Simulation summary

chd adsorbed on Ru(0001) precovered with 0.6 cymene per nm², 1.59 nm² cell, chd: 1,3-cyclohexadiene, cymene: p-cymene
functional: r2SCAN+rVV10//rev-vdW-DF2
remark: the same calculation in rev-vdW-DF2 missed its lab check on clean surfaces; the clean surface's cell may differ in width
adsorption energy difference from the bare surface (positive if weaker): 0.36 eV

CH3CH2I on Mo(110) at an initial Cp coverage of 2.3 nm⁻², cell cross-section 1.75 nm^2
functional: r2SCAN+rVV10//rev-vdW-DF2
remark: the same calculation in rev-vdW-DF2 missed its lab check on clean surfaces; the clean surface's cell may differ in width
adsorption energy difference from the bare surface (positive if weaker): 0.12 eV